## monoclinic titanium tetrafluoride (TiF4) (C2/c, No. 15)
r2SCAN+rVV10 results
volume per atom: 12.9 Å³ per atom

## tetragonal LiNpAsO (P4/nmm, No. 129)
r²SCAN results
volume per atom: 16.6 Å³ per atom

## monoclinic TlCdIBr2 (P2_1/m, No. 11)
r2SCAN+rVV10 results
volume per atom: 34.7 Å³ per atom

## V8CrMn2 (C2/m)
r²SCAN results
volume per atom: 12.9 Å³ per atom